Computed values

r²SCAN with HSE06 band edges predicts that a carbon-for-oxygen substitution (CO) in SrNb2O4 [Pbcm] (crystallographic site 8e at (0.01, 0.14, 0.5), synthesis conditions most favoring the defect) (remark: further charges may be stable) has a formation energy (EF = Eg/2) of 2.43 eV.
r²SCAN with HSE06 band edges predicts that a substitutional gold dopant (AuC) in C [Fd-3m] (at the chemical potential limit most favorable to the defect) has a formation energy (EF = Eg/2) of 15.82 eV.
r²SCAN with HSE06 band edges predicts that an oxygen vacancy defect (VO) in α-Y2TiO5 (Wyckoff 4c, x = 0.27, y = 0.25, z = 0.38, in the chemical potential limit that most favors the defect) (remark: further charges may be stable) has a formation energy (EF = Eg/2) of -1.36 eV.
r²SCAN with HSE06 band edges gives a zinc-on-barium antisite (ZnBa) in BaZn2Si2O7 [Cmcm] (at the chemical potential limit most favorable to the defect) a formation energy (EF = Eg/2) of 1.68 eV.
r²SCAN+rVV10 with HSE06 band edges gives an antimony-for-tellurium substitution (SbTe) in 2H-WTe2 (at the chemical potential limit most favorable to the defect) a formation energy (EF = Eg/2) of 0.97 eV.
r²SCAN with HSE06 band edges predicts that a carbon-for-nitrogen substitution (CN) in Zn3WN4 [Pmn21] (Wyckoff position 4b (0.24, 0.67, 0.62), chemical potentials fixed by the host's decomposition products) (remark: further charges may be stable) has a formation energy (EF = Eg/2) of 2.08 eV.
r²SCAN with HSE06 band edges gives interstitial O in Al4GeO8 [C2/m] (in the growth that favours it most) a formation energy (EF = Eg/2) of 2.99 eV.
r²SCAN with HSE06 band edges predicts that an antimony-for-tin substitution (SbSn) in Cu2HgSnSeS3 [Cm] (at the chemical potential limit most favorable to the defect) (remark: further charges may be stable) has a formation energy (EF = Eg/2) of 0.52 eV.
r²SCAN+rVV10 with HSE06 band edges gives a vanadium-for-molybdenum substitution in 2H-MoS2 (at the chemical potential limit most favorable to the defect) a formation energy (EF = Eg/2) of -0.26 eV.
r²SCAN+rVV10 with HSE06 band edges predicts that a selenium vacancy defect (VSe) in ZnIn2TeSe3 [P1] (1a site at x = 0.65, y = 0.62, z = 0.75, growth conditions giving the lowest defect formation energy) (remark: further charges may be stable) has a formation energy (EF = Eg/2) of 1.45 eV.
r²SCAN+rVV10 with HSE06 band edges gives a selenium-for-arsenic substitution (SeAs) in leiteite ZnAs2O4 (crystallographic site 4e at (0.49, 0.72, 0.91), synthesis conditions most favoring the defect) (remark: further charges may be stable) a formation energy (EF = Eg/2) of 1.92 eV.
r²SCAN+rVV10 with HSE06 band edges gives a zinc-for-indium substitution (ZnIn) in In2Se3 [Imm2] (at the chemical potential limit most favorable to the defect) (remark: further charges may be stable) a formation energy (EF = Eg/2) of 0.59 eV.